Calculated properties

Nb2MoZn6 in P-3m1; r²SCAN; formation energy: -0.17 eV per atom
La2Mo2O7 in I41/a; r²SCAN+U; formation energy: -2.92 eV per atom
Fe3InGaO6 in P1; r²SCAN+U; formation energy: -1.69 eV per atom
V2AgAl in P4/nmm; r²SCAN; formation energy: -0.20 eV per atom
K3CoTa4Si2O17 in C2/m; r²SCAN; formation energy: -2.77 eV per atom
V3W2C3 in I4/mmm; GGA-PBEsol; formation energy: -0.34 eV per atom
La5Si3O in P63/mcm; r²SCAN; formation energy: -1.25 eV per atom
In2RuO6 in I-42m; r²SCAN; formation energy: -1.22 eV per atom
maricite-type AgMnVO4; r²SCAN+U; formation energy: -1.89 eV per atom
BiF3-type praseodymium(III) hydride; r²SCAN; formation energy: -0.60 eV per atom
(H3O)Fe2O(AsF5)(AsF6)3F2 in P21/m; r²SCAN+U+rVV10; formation energy: -2.14 eV per atom
CoNi6Ga in P-6m2; GGA-PBEsol; formation energy: -0.14 eV per atom